Within B3LYP-D4/C-PCM, the first intermediate in the aqueous cleavage of the Si-B bond of SiF3-BH3⁻ (a cluster model of boron-doped silicon) by OH⁻ (3 further explicit waters, etchant at 1 mol/L, associative path; at this point: adduct) (remark: continuum solvation is poor at so high a charge) is found to have a Si-B distance (bond to the leaving group) of 2.004 Å, a Si-O distance (new bond) of 1.718 Å and an angle between the new bond and the bond to the leaving group of 127 degrees.